DFT results

1. tetragonal PdAg12Au3 (P4/mmm): r2SCAN L* value 92, color coordinate a* -3, b* value 17, CIE 1976 a,b chroma 18